Computed values

Calculations on AgInMg [P6̄2m] with r2SCAN yield an unscreened Drude plasma energy of 6.49 eV, a lowest bare plasma energy over all polarisations of 5.83 eV, a first (lowest) plasmon energy of 9.87 eV, a negative of the ratio of the real to the imaginary part of the permittivity at 633 nm of 0.69, an α_s (opaque sample) of 21 % and a luminous transmittance T_lum for a 10 nm thin film of 14 %.